Simulation summary

Calculations on RbCrS (P4/nmm) with r2SCAN yield a density ρ of 3.02 g cm⁻³, a decomposition energy ΔE_d (compound minus competing phases) of 131 meV per atom, a cohesive energy E_c of 3.21 eV atom⁻¹ and a density of states at the Fermi level of 0.50 per eV per atom.
Calculations on Tl2Pb2Si2O7 (P-3m1) with r2SCAN+rVV10 yield a density ρ of 7.62 g cm⁻³, a decomposition energy ΔE_d (compound minus competing phases) of 5 meV per atom and a cohesive energy E_c of 5.14 eV atom⁻¹.
With r2SCAN+U, we obtain for tungsten tetrafluoride (Fmmm) a density ρ of 6.66 g cm⁻³ and a decomposition energy ΔE_d (compound minus competing phases) of 50 meV per atom.
Calculations on CsLi(BF₄)₂ (P-4) with r2SCAN yield a density ρ of 2.25 g cm⁻³ and a cohesive energy E_c of 4.93 eV atom⁻¹.